DFT results

crystal & case & functional & remark & Hill bulk modulus [GPa] & Hill shear modulus [GPa] \\
\hline
polar o-ZrO$_2$ with 6.25% of the cations replaced by Na and 4.69% of the O sites left vacant as compensation & cell and ions relaxed to zero stress, single Zr$_{30}$Na$_2$O$_{61}$ SQS cell & DFT-PBEsol & not checked against measurements & 186 & 83 \\